Calculated properties

At the PBEsol level, trigonal HfGa5Al2B4 in No. 164 shows a magnetic moment of 0.00 μB per atom.

According to PBEsol, rhombohedral LaOF in R-3m has a magnetic moment of 0.00 μB per atom.

According to r2SCAN, tetragonal Sc2ON in No. 123 has a magnetic moment of 0.00 μB per atom.

At the r²SCAN+D4 level, alpha-LiNbWO6 shows a magnetic moment of 0.00 μB per atom.

According to HSE06, NaTaO2 in P63/mmc has a magnetic moment of 0.00 μB per atom.

According to r2SCAN, cubic Li2PdTe in No. 225 has a magnetic moment of 0.00 μB per atom.

According to r²SCAN+rVV10, tetragonal MgAl2Te4 in No. 121 has a magnetic moment of 0.00 μB per atom.

At the r²SCAN+rVV10 level, LiHoS2 in R-3m (remark: 4f moments left out) shows a magnetic moment of 0.00 μB per atom.

According to rev-vdW-DF2, Sn2OF2 in C2/m has a magnetic moment of 0.00 μB per atom.

According to r2SCAN, tetragonal Ba2TlSn in No. 123 has a magnetic moment of 0.00 μB per atom.

According to HSE06, orthorhombic CuHgSI in No. 33 has a magnetic moment of 0.00 μB per atom.

According to r2SCAN, cubic LiTiPdTl in No. 216 has a magnetic moment of 0.00 μB per atom.

According to r²SCAN+rVV10, Pb2NbS2 in R3m has a magnetic moment of 0.00 μB per atom.

At the r2SCAN level, hexagonal FeRu4Os in No. 187 shows a magnetic moment of 0.00 μB per atom.

At the r2SCAN level, NaBi2Cl3 in P6/mmm shows a magnetic moment of 0.00 μB per atom.

According to r²SCAN+U, rhombohedral Gd2NiCoO6 in No. 148 (remark: the magnetic order is undecided) has a magnetic moment of 1.70 μB per atom.